Q: What does HSE06 give for substitutional niobium on the hafnium site adjacent to the hydrogen interstitial (Nb_Hf–H_i) in monoclinic hafnia (charge +1, spin 1/2, about C1 symmetry, nucleus: Nb with 7 O at 2.05 to 2.20 Å and 1 H at 2.33 Å, part of the defect and with the most spin) (remark: transition-metal guests' couplings missed their lab check; the orbital term is left out, and may be large)?
A: The anisotropic hyperfine constant b of ⁹³Nb (A∥ = a + 2b) is -103 MHz.

Q: What does HSE06 give for substitutional niobium on the silicon site (Nb_Si) in 4H-silicon carbide (4H polytype, charge 0, spin 1/2, on the quasi-cubic site of Si, about C1 symmetry, nucleus: Nb with 4 C at 2.02 to 2.12 Å, part of the defect and with the most spin) (remark: transition-metal guests' couplings missed their lab check; not fully relaxed; the orbital term is left out, and may be large)?
A: The anisotropic hyperfine constant b of ⁹³Nb (A∥ = a + 2b) is -74.0 MHz.